DFT results

At the a learned potential, on slabs that it relaxed and DFT didn't level, Rb₃Li₃Fe₂F₁₂ [#230] shows a mean surface energy of the equilibrium shape, from slabs that a learned potential relaxed and DFT didn't of 0.39 J/m², a share of the equilibrium shape on its main form of face, from slabs that a learned potential relaxed and DFT didn't of 97 %, a flatness of the equilibrium shape, from slabs that a learned potential relaxed and DFT didn't of 1, an elongation of the equilibrium shape, from slabs that a learned potential relaxed and DFT didn't of 1 and a sphericity of the equilibrium shape, from slabs that a learned potential relaxed and DFT didn't of 0.91.
According to PBE0, ordered Ba₀.₈Sr₀.₂O [#87] has a net magnetic moment of 0.00 μB per atom.
At the r²SCAN level, Sc₂GeSe [#166] shows a volume of 20.9 Å³ per atom.
According to r²SCAN, HfNi₄Ag [#216] has a bulk modulus of 196 GPa.
At the HSEsol level, Sn(SeO₄)₂ [#147] shows a calculated band gap of 4.21 eV.
At the r²SCAN level, Sr₂Th₃Sn₃C(101̄2) surface [#193] shows a surface energy of 0.83 J/m².
At the r²SCAN level, IrPdSi [F-43m] shows a mean surface energy of the equilibrium shape of 1.96 J/m², a share of the equilibrium shape on its main form of face of 46 %, a flatness of the equilibrium shape of 1, an elongation of the equilibrium shape of 1, a sphericity of the equilibrium shape of 0.96 and a formation energy of a 5 nm particle of -0.404 eV per atom.
At the PET-MAD, on structures that it relaxed and DFT didn't level, CeIr₃B(100) surface [#221] (remark: on the CeIr side of (100), next to Ce and Ir) shows a barrier to splitting gaseous N2 by a learned potential, which relaxed the structures of 0.13 eV, a barrier to splitting adsorbed N2 by a learned potential, which relaxed the structures of 1.43 eV, a transition-state energy for splitting N2 by a learned potential, which relaxed the structures of 0.13 eV and an energy of N2's fragments side by side by a learned potential, which relaxed the structures of -0.78 eV.
According to r²SCAN, TaNi₁₃Pd₂Al₄ [#84] has a net magnetic moment of 0.12 μB per atom.
According to GGA-PBEsol, Hf₄TlC₃Bi [#11] has a density of 12.91 g/cm³, an energy above competing phases of 45 meV/atom and a states at Fermi level of 0.33 per eV per atom.
When Al2O3 (phase not stated) is measured, the mean surface energy is 0.9 J/m². According to r²SCAN, Al₂O₃(001) surface [#15] has a surface energy of 1.34 J/m².
According to r²SCAN, the (112̄0) surface plane of Ca₄Ga₆O₁₂(O₂) [#160] has an ionization potential of 5.01 eV.
According to r²SCAN, CuPd₆PtS₈ [#81] has a net magnetic moment of 0.00 μB per atom.
At the r²SCANh level, Sr₂₃AgW₇TcO₄₈ [#2] shows a density of 6.08 g/cm³ and an energy above competing phases of 10 meV/atom.
According to r²SCAN, Mo₅Ge₃(211) surface [#140] has a surface energy of 1.92 J/m².
At the r²SCAN level, LiSrZnAlO₄ [#82] shows a shear modulus of 51 GPa and a Young's modulus of 131 GPa.
At the r²SCAN level, UTaN₃ [#62] (elements: metals) shows an energy of the cheapest swap of two unlike atoms of 2.35 eV.
According to r²SCAN+rVV10, Ta₄Si₂Te₅S₃ [#1] has a density of 7.67 g/cm³, an energy above competing phases of 82 meV/atom and a cohesive energy of 5.23 eV/atom.
According to r²SCAN+U+rVV10, Ca2PbBiMn5AlO16 [Pm] has a volume of 12.0 Å³ per atom.
According to HSE, Li₂CdTiTe₄ [#121] has a calculated band gap of 1.46 eV.
At the r²SCAN+rVV10 level, LaY₃Se₄ [#194] shows a shear modulus of 38 GPa and a Young's modulus of 99 GPa.
According to r²SCAN+rVV10, Sr₈Bi₃SbTe₂ [#6] has a volume of 40.4 Å³ per atom.
According to r²SCAN+rVV10, GdAg₈Hg₁₅ZnB₇Se₃₂ [#3] (remark: the magnetic order is undecided) has a largest atomic moment of 6.98 μB, a magnetisation of 0.05 T and a lead of parallel spins over the best other order of 0.0 meV per magnetic atom.
When As2Se3 (phase not stated) is measured, the formation enthalpy is -102.6 kJ/mol. According to r²SCAN+rVV10, As₂Se₃ [#12] has a formation energy of -0.12 eV per atom.
According to a fit to the RPA's screening (on r²SCAN's bands), Sr3Cd2As2S2 [R-3m] has an inverse range of the screening of 1.22 Å⁻¹.
According to r²SCAN, ScAlZr₂N₂(101̄0) surface [#194] has a surface energy of 1.53 J/m².
At the r²SCAN+U level, Li₂Ni₃FeSc₂O₈ [#5] (remark: the magnetic order is undecided) shows a net magnetic moment of 0.12 μB per atom.
At the r²SCAN level, Mn₅Si [#12] shows a net magnetic moment of 0.09 μB per atom.
At the r²SCAN level, Ti₄ON(101) surface [#109] shows a surface energy of 1.93 J/m².
According to HSEsol, CsPb30Se30Br [R-3] has a volume of 28.8 Å³ per atom.
According to r²SCAN+U ΔSCF, scaled to measurement, CaAlBO₄ [#62] has an estimated energy of Ce³⁺'s lowest 4f-5d absorption of 3.45 eV.
At the r²SCAN level, Ge₂MoN₄ [#187] shows a shear modulus of 60 GPa and a Young's modulus of 147 GPa.